rutile TiO2 with 1 La for Ti and 1 interstitial Li in 16 formula units, lowest arrangement found, stress-free, space group P1 / GGA-PBEsol (remark: not checked against measurements; the rutile cell is partly reconstructed; the rutile cell can't hold a distortion that may lower it) / lowest Γ-point optical phonon frequency (49-atom cell, no LO-TO splitting) 24 cm^-1 / highest optic-mode wavenumber at the Brillouin-zone centre (cell of 49 atoms, LO–TO splitting omitted) 808 cm^-1
perovskite-type SrHfO₃ in which cadmium replaces 1 of the strontium atoms in 8 formula units, stress-free, space group P-4m2 / GGA-PBEsol (remark: not checked against measurements) / lowest Γ-point optical phonon frequency (40-atom cell, no LO-TO splitting) 42 cm^-1 / highest optic-mode wavenumber at the Brillouin-zone centre (cell of 40 atoms, LO–TO splitting omitted) 811 cm^-1